Calculated properties

Q: What does r2SCAN give for ZnSiO₃ [C2/m] (+3% uniaxial strain along [010]) (remark: without LO-TO splitting)?
A: The highest Γ-point phonon frequency is 927 cm⁻¹.

Q: What does PBEsol give for ordered Sc₀.₅In₀.₅N [R3̄m] (+0.8% biaxial strain in the (0001) plane) (remark: without LO-TO splitting)?
A: The highest Γ-point phonon frequency is 572 cm⁻¹.

Task: estimate the PET-MAD-S 1.6 (machine-learned potential) result for NaInBr₄ [R3̄m] (remark: without LO-TO splitting).
Answer: highest Γ-point phonon frequency 247 cm⁻¹

Q: What does PBEsol give for calcite-type AlBO₃ [R3̄c] (remark: without LO-TO splitting)?
A: The highest Γ-point phonon frequency is 1250 cm⁻¹.

Task: estimate the SevenNet-0+D3(BJ) (machine-learned potential) result for Cu2GaScO4 [P-3m1] (remark: without LO-TO splitting).
Answer: highest Γ-point phonon frequency 723 cm⁻¹

Q: What does PET-OMat-S+D3(BJ) (machine-learned potential) give for a sheet of Bi4S3Te3 (remark: without LO-TO splitting)?
A: The highest Γ-point phonon frequency is 237 cm⁻¹.

Task: estimate the GFN1-xTB (tight binding) result for Si₃C [R3m] (remark: doubtful: it relaxed to a cell whose proportions differ from the given one's by over 8%; without LO-TO splitting).
Answer: highest Γ-point phonon frequency 636 cm⁻¹

Q: What does PBE give for trirutile-type Li₂TiF₆ (-1.5% uniaxial strain along [100], other dimensions held) (remark: without LO-TO splitting)?
A: The highest Γ-point phonon frequency is 677 cm⁻¹.